First-principles data

[HSE06 hybrid DFT] quartz (SiO2) (#154), pair made of a Li interstitial and a Mg-for-Si substitution, charge +1, spin 1, about C2 symmetry, nucleus: Mg with 4 O at 1.87 to 1.96 Å and 1 Li at 2.58 Å, part of the defect, 1.96 Å from the atom with the most spin (remark: the ground state is unsure; the isotropic part lacks core polarization): principal value of A(²⁵Mg) with the lowest magnitude = 3.14 MHz, intermediate-magnitude principal value of the ²⁵Mg hyperfine tensor = 3.44 MHz, magnesium-25 hyperfine interaction along the principal axis of strongest coupling = 3.65 MHz